DFT results

r2SCAN+rVV10 gives KLaTiO4 (100) (P4/nmm) (3.8 Å film) an E_vac − E_VBM of 5.57 eV.